1. Ag₂Al [#62]: r²SCAN D_calc 8.171 g/cm^3, mean nearest-neighbour distance 2.776 angstrom, unit cell dimension a 5.678 angstrom, lattice parameter b 4.090 angstrom, c-axis lattice parameter 8.496 angstrom, average Ag-site bond length (13 nearest neighbors) 2.932 angstrom [lab value: Ag2Al (Mg type (hP2), P63/mmc): density 8.12 g/cm³]
2. BaAsTe2F [C2/m]: r2SCAN+D3(BJ) D_calc 5.535 g/cm^3, mean nearest-neighbour distance 2.614 angstrom, unit cell dimension a 6.237 angstrom, lattice parameter b 6.006 angstrom, c-axis lattice parameter 15.61 angstrom, lattice parameter β (conventional cell) 93.47 deg
3. Hf₃Co₂Zr₂Si₅ [#25]: r²SCAN D_calc 7.276 g/cm^3, mean nearest-neighbour distance 2.448 angstrom, unit cell dimension a 3.880 angstrom, lattice parameter b 8.010 angstrom, c-axis lattice parameter 7.169 angstrom, average Zr-site bond length (8 nearest neighbors) 2.952 angstrom
4. Sc₃Au₄ [#139]: r²SCAN D_calc 11.27 g/cm^3, mean nearest-neighbour distance 2.812 angstrom, unit cell dimension a 3.583 angstrom, average Au-site bond length (first coordination sphere) 3.041 angstrom
5. ZnRhCl₆ [#148]: GGA-PBEsol D_calc 3.940 g/cm^3, mean nearest-neighbour distance 2.329 angstrom, unit cell dimension a 5.918 angstrom, c-axis lattice parameter 15.88 angstrom, average Cl-site bond length (2 nearest neighbors) 2.378 angstrom
6. PdAu₃Ga₆ [#156]: GGA-PBEsol (remark: doubtful) D_calc 10.16 g/cm^3
7. β-tin Si [I41/amd]: r2SCAN+rVV10 D_calc 3.071 g/cm^3, mean nearest-neighbour distance 2.478 angstrom, unit cell dimension a 4.774 angstrom, c-axis lattice parameter 2.665 angstrom, shortest distance between silicon and a neighbouring atom 2.478 angstrom [lab value: Si (diamond cubic, Fd-3m): density 2.34 g/cm³ (293 K)]
8. InP₃N₄ [#8]: GGA-PBEsol D_calc 4.079 g/cm^3, mean nearest-neighbour distance 1.730 angstrom, unit cell dimension a 7.976 angstrom, lattice parameter b 2.745 angstrom, c-axis lattice parameter 10.39 angstrom, lattice parameter β (conventional cell) 109.2 deg
9. DyIrInGa₄ [#123]: GGA-PBEsol D_calc 9.603 g/cm^3, mean nearest-neighbour distance 2.684 angstrom, unit cell dimension a 4.381 angstrom, c-axis lattice parameter 6.742 angstrom, average Dy-site bond length (14 nearest neighbors) 3.082 angstrom
10. TaOsAgO₆ [#149]: r²SCAN D_calc 8.398 g/cm^3, mean nearest-neighbour distance 1.999 angstrom, unit cell dimension a 5.228 angstrom, c-axis lattice parameter 4.803 angstrom
11. MgZrPdAg [#216]: GGA-PBEsol D_calc 7.725 g/cm^3, mean nearest-neighbour distance 2.845 angstrom, unit cell dimension a 6.570 angstrom, average Ag-site bond length (8 nearest neighbors) 2.845 angstrom
12. CsSrBiBr6 [P-31c]: HSE D_calc 3.651 g/cm^3, mean nearest-neighbour distance 2.986 angstrom, unit cell dimension a 7.767 angstrom, c-axis lattice parameter 15.82 angstrom, average Sr-site bond length (6 nearest neighbors) 3.061 angstrom
13. WSBr4 [P-1]: r2SCAN+D3(BJ) D_calc 5.039 g/cm^3, mean nearest-neighbour distance 2.335 angstrom, unit cell dimension a 6.394 angstrom, lattice parameter b 7.255 angstrom, c-axis lattice parameter 8.405 angstrom, average Br-site bond length (first coordination sphere) 2.461 angstrom [lab value: WSBr4 (P21/c): density 5.06 g/cm³ (single crystal, X-ray density, X-ray diffraction)]
14. WZnAl₂ [#25]: r²SCAN D_calc 8.373 g/cm^3, mean nearest-neighbour distance 2.713 angstrom, unit cell dimension a 2.713 angstrom, lattice parameter b 4.629 angstrom, c-axis lattice parameter 4.787 angstrom, shortest distance between tungsten and a neighbouring atom 2.713 angstrom
15. Pb₂FeNbO₆ [#225], +1.6% [110] uniaxial strain: HSE (remark: not the ground state) D_calc 8.563 g/cm^3, mean nearest-neighbour distance 2.145 angstrom, shortest Fe nearest-neighbour distance 1.999 angstrom, maximum first-shell bond length around iron 2.032 angstrom, average transverse strain -0.445 % [lab value: unstrained PbNb0.5Fe0.5O3 (alloy, rhombohedral perovskite, R3m): density 8.47 g/cm³ (ceramic, 298 K, X-ray density, X-ray diffraction)]
16. Mo₃S₄Se₂ [#156]: r2SCAN+D3(BJ) D_calc 5.503 g/cm^3, mean nearest-neighbour distance 2.443 angstrom, unit cell dimension a 3.211 angstrom, c-axis lattice parameter 19.40 angstrom, average Mo-site bond length (6 nearest neighbors) 2.443 angstrom
17. Co₆AgAl₂ [#69]: GGA-PBEsol D_calc 8.155 g/cm^3, mean nearest-neighbour distance 2.408 angstrom, unit cell dimension a 3.704 angstrom, lattice parameter b 10.15 angstrom, c-axis lattice parameter 11.16 angstrom, average Co-site bond length (first coordination sphere) 2.569 angstrom
18. Ga₃Se₃S [#166]: r²SCAN (remark: doubtful: two programs disagree under PBEsol) D_calc 5.237 g/cm^3
19. K5PtAgO2 [P4/mmm]: r²SCAN D_calc 3.380 g/cm^3, mean nearest-neighbour distance 2.570 angstrom, unit cell dimension a 5.323 angstrom, c-axis lattice parameter 9.197 angstrom, average Ag-site bond length (12 nearest neighbors) 3.781 angstrom
20. TiCo2Ge [P42/mmc]: r²SCAN D_calc 7.904 g/cm^3, mean nearest-neighbour distance 2.526 angstrom, unit cell dimension a 5.867 angstrom, c-axis lattice parameter 5.820 angstrom
21. Hf4PbC2Se [P-6m2]: r²SCAN D_calc 12.57 g/cm^3, mean nearest-neighbour distance 2.456 angstrom, unit cell dimension a 3.403 angstrom, c-axis lattice parameter 13.50 angstrom, average Hf-site bond length (3 nearest neighbors) 2.293 angstrom
22. ordered Cd₀.₂Mg₀.₈Se₀.₂Te₀.₈ [#44]: r²SCAN D_calc 4.074 g/cm^3, mean nearest-neighbour distance 2.718 angstrom, unit cell dimension a 4.524 angstrom, lattice parameter b 22.61 angstrom, c-axis lattice parameter 6.369 angstrom, average Mg-site bond length (4 nearest neighbors) 2.766 angstrom
23. Cr [#229], biaxial ε_∥ = -0.5%, (001) plane: r²SCAN D_calc 7.754 g/cm^3, mean nearest-neighbour distance 2.437 angstrom, shortest Cr nearest-neighbour distance 2.437 angstrom, maximum first-shell bond length around chromium 2.437 angstrom, strain perpendicular to the (001) plane 0.297 % [lab value: unstrained Cr (bcc, Im-3m): density 7.19 g/cm³ (293 K)]
24. InMo [P4/nmm]: r²SCAN D_calc 9.294 g/cm^3, mean nearest-neighbour distance 2.788 angstrom, unit cell dimension a 3.290 angstrom, c-axis lattice parameter 6.957 angstrom, average In-site bond length (8 nearest neighbors) 3.024 angstrom